{"compound": "tetragonal La5Ge3N", "space_group": "I4/mcm, no. 140", "system": "(100)-oriented surface", "method": "r²SCAN+rVV10", "vacuum work function [eV]": 2.28}
{"compound": "rhombohedral LaIr3", "space_group": "R-3m, no. 166", "system": "(01-15)-oriented surface", "method": "r2SCAN", "vacuum work function [eV]": 3.79}
{"compound": "fcc indium metal", "system": "(110)-oriented surface", "method": "r²SCAN+rVV10", "vacuum work function [eV]": 4.00, "experiment": "In (tetragonal, I4/mmm): work function 4.12 eV"}
{"compound": "rhombohedral Zr4CN3", "space_group": "R-3m, no. 166", "system": "(01-18)-oriented surface", "method": "PBEsol", "vacuum work function [eV]": 2.62}
{"compound": "orthorhombic Zr3SiO", "space_group": "Cmcm, no. 63", "system": "(132)-oriented surface", "method": "r²SCAN+rVV10", "vacuum work function [eV]": 3.54}
{"compound": "hexagonal CeCo4B", "space_group": "P6/mmm, no. 191", "system": "(10-12)-oriented surface", "method": "r2SCAN", "vacuum work function [eV]": 3.94}
{"compound": "orthorhombic YSc2O4", "space_group": "Cmcm, no. 63", "system": "(023)-oriented surface", "method": "r²SCAN+rVV10", "vacuum work function [eV]": 3.62}
{"compound": "orthorhombic Y2Zn3", "space_group": "Immm, no. 71", "system": "(110)-oriented surface", "method": "r2SCAN", "vacuum work function [eV]": 4.14}